DFT results

| Crystal | Space group | Case | Theory | Remark | Result |
|---|---|---|---|---|---|
| NiV7 | Im-3m, cubic | Co substitutional on Ni (Co_Ni), substituted fraction x = 1/4 | HSE06 | - | density of states within about 0.4 eV of the Fermi level 0.891 states/eV per atom |
| AlGa2Pt2 | P-3m1, trigonal | - | HSE12 | - | computed band gap 0.00 eV |
| SnSrBaO4 | Cmcm, orthorhombic | La substitutional on Sr (La_Sr), substituted fraction x = 1/6 | HSE06 | doubtful: it includes the strain energy of another functional's geometry | substitution energy 0.37 eV |
| Ag2Ba2AsSb | P-6m2, hexagonal | Ge substitutional on As (Ge_As), substituted fraction x = 1/4 | HSE06 | - | computed widest gap near the Fermi level 0.399 eV; computed gap between filled and empty levels 0.000 eV |
| SnSr2S3(001) | C2/c, monoclinic | film 11.9 angstroms in thickness | HSE06 | - | ionization energy 3.95 eV |
| RuLaBa2O6 | R-3, rhombohedral | Y substitutional on La (Y_La), substituted fraction x = 1/4 | PBEsol | not the ground state | computed gap between filled and empty levels 0.019 eV |
| SmNaSe2(11-20) | R-3m, rhombohedral | film 8.4 angstroms in thickness | PBEsol | - | work function 4.58 eV |
| In3Ni2(11-20) | P-3m1, trigonal | film 4.4 angstroms in thickness | r2SCAN | - | surface energy 1.05 J/m² |
| GaCoMo | F-43m, cubic | Re substitutional on Mo (Re_Mo), substituted fraction x = 1/8 | optB88-vdW | doubtful: it includes the strain energy of another functional's geometry | substitution energy 0.80 eV |
| Ga4Ta2Sc(101) | I4/mmm, tetragonal | film 4.2 angstroms in thickness | PBEsol | - | density of states within about 0.2 eV of the Fermi level 0.884 states/eV per atom |
| Nb3Ta3AsP5 | P1, triclinic | neutral Ta-site vacancy (V_Ta) (next to 2 As and 4 P), vs. pure elements, 48 atoms/cell | PBEsol | - | formation energy 4.02 eV |
| Pd3Co4Fe3 | P3m1, trigonal | - | EAM (force field) | - | elastic constant C44 43.66 GPa; Poisson's ratio (Hill average) 0.354 |
| SnGa7Ba2 | C222, orthorhombic | Ge substitutional on Ga (Ge_Ga) (site 3 of 5), substituted fraction x = 1/21 | r2SCAN | - | lattice constant a 6.648 Å; lattice constant b 6.635 Å; lattice constant c 10.69 Å; mean distance from the doped site to its 4 nearest neighbours 2.797 Å; change in volume per atom 0.230 % |
| GaIrFe6 | R-3m, rhombohedral | Cd substitutional on Ga (Cd_Ga), substituted fraction x = 1/4 | PBEsol+DMFT | - | largest lasting moment of a d shell in the paramagnet 2.126 μB; largest instantaneous moment of a d shell 2.509 μB |
| La2MgO4 | Cmce, orthorhombic | - | DSH | - | computed widest gap near the Fermi level 5.796 eV; computed gap between filled and empty levels 5.796 eV |
| GaAl3In2P4As2 | C2, monoclinic | - | PBEsol | doubtful | electron effective mass 0.18 electron masses |